Computed values

Compound & Space group & System & Method & Remark & Result & lab value \\
\hline
orthorhombic perovskite praseodymium indate & - & - & r²SCAN & - & energy of formation -2.7 eV/atom & - \\
ScIr3B2 & P-62m & - & r²SCAN & - & ratio of the second-greatest to the greatest of the three principal plasma energies 1; share of sunlight that a flat surface absorbs 51 %; transmittance of daylight through a film 10 nm thick 27 %; plasmonic quality −ε1/ε2 at 633 nm 0.00; reflectance at 633 nm 48 %; contrast of the reflectance between polarisations at 633 nm 2 points & - \\
Ni5O12As2 & C2/m & - & r²SCAN & - & density 5.27 g/cm³; energy above competing phases 39 meV/atom; cohesive energy 4.47 eV/atom; states at Fermi level 0.24 per eV per atom & - \\
NiYC2 & Amm2 & - & r²SCAN & - & energy of formation -0.4 eV/atom & - \\
In2Rb3Sb2 & Immm & wavelength: 555, thickness: 200 & PBEsol, for the best-conducting or the mean polarisation & above a zero of ε1 at 0.49 eV that is too damped to count & energy of the lowest plasmon for the best-conducting or the mean polarisation 8.67 eV & - \\
Al4SiO8 & P-1 & - & r²SCAN & - & energy of formation -3.2 eV/atom & - \\
RuTiO4 & Cmmm & - & r²SCAN+DMFT at 600 K with no U on the anions & - & weight of the conductivity under 0.5 eV by DMFT, as a share of the bands' 67 %; daylight transmittance of a 10 nm film by DMFT 64.9 %; solar absorptance of a metal's flat surface by DMFT 71 %; absorption coefficient at 633 nm by DMFT 9.0 per μm; reflectance at 633 nm by DMFT 20 %; paramagnet's gap in DMFT's optics 0.0 eV & - \\
Fe2Ni7 & P-31m & - & r²SCAN & - & largest atomic moment 2.99 μB; magnetisation 1.28 T; size of the spin polarisation at Fermi level 65 %; lead of parallel spins over the best other order 34 meV per magnetic atom & - \\
TmBO3 & Ama2 & - & r²SCAN & - & energy of formation -3.3 eV/atom & - \\
Cu3Zn & P-6m2 & - & r²SCAN & - & density 8.89 g/cm³; energy above competing phases 51 meV/atom; cohesive energy 3.31 eV/atom; states at Fermi level 0.31 per eV per atom & - \\
InCdAsS & R3m & - & vdW-DF-cx & - & net moment 0.0 μB/atom & - \\
(102) scandium aluminate perovskite surface & - & - & r²SCAN & - & surface energy 1.8 J/m2 & - \\
chalcopyrite MgSiAs2 & I-42d & - & r²SCAN's bands fitted to HSE06's (with spin-orbit coupling) & - & band gap of the bands used, in HSE06 with spin-orbit coupling 1.64 eV & - \\
GaAgGeSe4 & I-4 & - & r²SCANh & - & static permittivity 10 & - \\
Y2ZrO5 & Pnma & - & r²SCAN+rVV10 & - & density 6.20 g/cm³; energy above competing phases 8 meV/atom; cohesive energy 7.51 eV/atom & - \\
CdMg2TeSe2 & Cmc2_1 & - & AMSET without the carriers' screening of phonons (r²SCAN's bands fitted to HSE06's, with spin-orbit coupling) & - & share of polar phonons in the pure crystal's scattering of electrons at 600 K 96 %; ratio of the best axis's peak power factor with electrons at 600 K by AMSET to the worst axis's at that doping 1.1; peak power factor with electrons at 600 K by AMSET along the best axis 3.5 μW/(cm K²); conductivity with 10¹⁹ electrons per cm³ at 600 K by AMSET 93 S/cm; mobility with 10¹⁹ electrons per cm³ at 600 K by AMSET 58 cm²/(V s) & - \\
In5As3Se3 & Pmm2 & - & G0W0 with spin-orbit coupling & - & computed band gap 1.0 eV & - \\
Co4Mn3Ge & I4/mmm & - & phonons alone in PBEsol, with the spins held in order, at 300 K & - & phonon-limited resistivity at 300 K 45.11 μΩ cm; phonon-limited mean free path of electrons at 300 K 6.9 nm & - \\
Ga2CrTe4 & P-3m1 & - & r²SCAN & - & bulk modulus 23 GPa & - \\
(10-1) RuYCaSrO6 surface & P2_1 & - & r²SCAN & - & surface energy 1.3 J/m2 & - \\
Sn7GeO16 & Immm & - & strained cells' levels (r²SCAN, without spin-orbit coupling) & - & electrons' deformation potential 10.3 eV & - \\
rhombohedral Fe7Th2 & - & - & r²SCAN & - & net moment 1.7 μB/atom & Fe7Th2 (Ce2Ni7 type, P63/mmc): saturation moment per atom 1.07 μB (0 K) \\
Pt3Si2 & Cmcm & - & r²SCAN & - & volume 15 Å³/atom & - \\
AlCdSbSe & Pmn2_1 & - & r²SCAN+rVV10 & - & net moment 0.0 μB/atom & - \\
lithium monophosphide (LiP) & P2_1/c & (100) surface plane & r²SCAN & - & surface energy 0.3 J/m2 & - \\
BiCaO3 & R3 & - & AMSET without the carriers' screening of phonons (r²SCAN's bands fitted to HSE06's, with spin-orbit coupling) & - & share of polar phonons in the pure crystal's scattering of electrons at 900 K 92 %; ratio of the best axis's peak power factor with electrons at 900 K by AMSET to the worst axis's at that doping 1.4; peak power factor with electrons at 900 K by AMSET along the best axis 0.5 μW/(cm K²); conductivity with 10¹⁹ electrons per cm³ at 900 K by AMSET 0.00 S/cm; mobility with 10¹⁹ electrons per cm³ at 900 K by AMSET 0.0 cm²/(V s) & - \\
Ti2Cd3O7 & Cmc2_1 & - & an optimally tuned hybrid (PBE-based, with a spin-orbit correction) & - & computed excess of the least direct gap over the band gap, by the optimally tuned hybrid 0.00 eV & - \\
alpha-NbO2 & I41/a & - & HSE06 & - & computed band gap 1.5 eV & band gap 0.88 eV \\
ZnHg2Te3 & Imm2 & - & HSE06 & - & computed least direct gap 0.61 eV & - \\
barite-type barium selenate & - & - & HSE06+D3 & - & net moment 0.0 μB/atom & - \\
Al2GeSe & I-42d & - & HSE06 & - & computed least direct gap 2.01 eV; computed band gap with spin-orbit coupling 1.80 eV; density 3.59 g/cm³; energy above competing phases 13 meV/atom & - \\
ScHgCsTe3 & Cmcm & - & HSE06 & - & computed band gap 1.5 eV & - \\